* orthorhombic MoReOs (Ama2): r²SCAN −ΔE for reaction with Fe(s) 0.00 eV per atom, first-step iron uptake by weight of starting material 0.0 %
* rhombohedral U$_{5}$C$_{2}$OS$_{2}$ (R3m): r²SCAN (remark: the crystal is unstable) −ΔE for reaction with Fe(s) 1.06 eV per atom
* rhombohedral U$_{2}$PS (R-3m): r²SCAN −ΔE for reaction with Fe(s) 0.00 eV per atom, first-step iron uptake by weight of starting material 0.0 %